Computed values

GeWO5 in Pmma (uniaxial [100] strain of +0.5%) was studied in MACE-MPA-0 (machine-learned potential), where its E_strain equals 0.199 meV atom⁻¹ and its uniaxial stress σ (positive in tension) equals 1.119 GPa.
Pd6Ge2Si in P-6 (ε_biax = -1.2% in the (0001) plane) was studied in PET-MAD-S 1.6 (machine-learned potential), where its E_strain equals 1.239 meV atom⁻¹ and its avg. in-plane stress (+ = tension) equals -1.161 GPa.
Within PET-OMAD-S (machine-learned potential), orthorhombic lead fluoride (ε_biax = +2.4% in the (001) plane) is found to have an E_strain of 4.141 meV atom⁻¹ and an avg. in-plane stress (+ = tension) of 1.689 GPa.
Within vdW-DF, Zn2AsBr in R3m (uniaxial [11-20] strain of +2.25%) is found to have an E_strain of 1.712 meV atom⁻¹ and a uniaxial stress σ (positive in tension) of 0.992 GPa.